Computed values

## β-Si3N4(0001) functionalized with NH2 at 6.0/nm² and NH at 6.0/nm², band of the symmetric N-C stretch of CH3 bonded to N (one mode per cell) at the reacting site after the step N-Hf(NH2)(NMe2)2* + NH3 → N-Hf(NH2)2(NMe2)* + HNMe2 (earlier: Hf(NMe2)4 binds at N-H and loses NMe2 as HNMe2, then NH3 replaces the grafted group's NMe2 with NH2, releasing HNMe2), cell covering 1.5 square nanometres
GGA-PBEsol results
remark: not checked against measurements; another conformer than in r2SCAN+rVV10; the product may have lower forms; rough, from few k-points
integrated IR absorption intensity per cell, summed over both in-plane polarisations: 460 km/mol

## amorphous SiO2 with 4.1 OH/nm², band of the antisymmetric C-H stretch of CH3 bonded to C (2 modes per cell) at the reacting site after the step O-H* + O-Si(nPr)Cl2* → (O)2Si(nPr)Cl* + HCl (earlier: Si(nPr)Cl3 binds at O-H and loses Cl as HCl), cell covering 1.5 square nanometres
GGA-PBEsol results
remark: not checked against measurements; one small patch, and a learned potential made the glass; the product may have lower forms
absolute IR intensity A per cell (E-field perpendicular to the surface): 2.2 km/mol

## hydroxyl-terminated monoclinic HfO2(-111) with 2.3 terminal and 2.3 bridged OH per nm², band of the wag of CH2 bonded to two C (mixed with the bend of CH bonded to two C and Ru; C-C stretch of CH bonded to two C and Ru; one mode per cell) at the reacting site after the step O-H* + Ru(EtCp)(dmpd) → O-Ru(EtCp)* + Hdmpd (dmpd = 2,4-dimethylpentadienyl), cell covering 1.3 square nanometres
r2SCAN+rVV10 results
remark: not checked against measurements; the product may have lower forms
absolute IR intensity A per cell (E-field perpendicular to the surface): 2.8 km/mol

## bare (100) surface of TiN, band of the antisymmetric Si-C stretch of CH3 bonded to Si (mixed with the rock of CH3 bonded to Si; N-Si stretch of Si bonded to three C and N; the higher in wavenumber of 2 such; one mode per cell) at the reacting site after the step SiMe3Cl → SiMe3* + Cl*, cell covering 1.2 square nanometres
rev-vdW-DF2 results
remark: not checked against measurements; the product may have lower forms
absolute IR intensity A per cell (E-field perpendicular to the surface): 22 km/mol

## otherwise H-terminated Si(111), band of the Si-H stretch of SiH bonded to three Si (one mode per cell) at the reacting site after the step PH3(g) → PH2* + H* (at two neighbouring top atoms (bare Si and bare Si)), cell covering 1.2 square nanometres
rev-vdW-DF2 results
remark: not checked against measurements; the product may have lower forms
absolute IR intensity A per cell (E-field perpendicular to the surface): 10 km/mol

## clean Mo(110) surface, band of the symmetric Mo-C stretch of CH bonded to two C and Mo (mixed with the symmetric Mo-C stretch of CH bonded to two C and two Mo; one mode per cell) at the reacting site after the step C5H5* → C5H4* + H* (earlier: Cp is adsorbed alone), cell covering 1.1 square nanometres
GGA-PBEsol results
remark: not checked against measurements; the product may have lower forms
absolute IR intensity A per cell (E-field perpendicular to the surface): 1.2 km/mol

## amorphous InGaZnO4 with 6.9 OH per nm², band of the O-H stretch of hydrogen-bonded OH bonded to Al, Ga and In (one mode per cell) at the reacting site after the step O-H* + O-AlMe2* → (O)2AlMe* + CH4 (earlier: AlMe3 monomer binds at O-H and loses Me as CH4), 1.2 nm² cell
rev-vdW-DF2 results
remark: not checked against measurements; one small patch, and a learned potential made the glass; the product may have lower forms
absolute IR intensity A per cell (E-field perpendicular to the surface): 0.0 km/mol

## bare Ru(0001), band of the rock of CH3 bonded to N (mixed with the N-C stretch of CH2 bonded to N and Ru; the higher in wavenumber of 2 such; one mode per cell) at the reacting site after the step NMe2* → MeN=CH2* + H* (earlier: NMe2 is adsorbed alone), 1.0 nm² cell
GGA-PBEsol results
remark: not checked against measurements; the product may have lower forms
absolute IR intensity A per cell (E-field perpendicular to the surface): 0.8 km/mol

## hydroxylated α-Al2O3(0001) surface with 15.3 bridging OH groups per nm², band of the bend of CH bonded to two C and Ru (mixed with the C-C stretch of CH bonded to two C and Ru; the 2nd highest in wavenumber of 5 such; 2 modes per cell) at the reacting site after the step O-H* + Ru(EtCp)2 → O-Ru(EtCp)* + EtCpH, cell covering 1.4 square nanometres
r2SCAN+rVV10 results
remark: not checked against measurements; the product may have lower forms
absolute IR intensity A per cell (E-field perpendicular to the surface): 2.8 km/mol